freestanding (001)-oriented tetragonal HfO₂ (P42/nmc) thin film with a thickness of 7 cation layers, indexed on a 3.6 × 3.6 × 5.2 Å cell, bare; one-shot HSE06 on r2SCAN+rVV10 orbitals and geometries (remark: not checked against measurements); surface energy σ (mean of both faces): 1.33 J/m²; relative energy ΔE referenced to monoclinic P21/c bulk: 458.2 meV per cation; total energy of the corresponding bulk phase relative to the bulk m-phase (P21/c): 155.5 meV per cation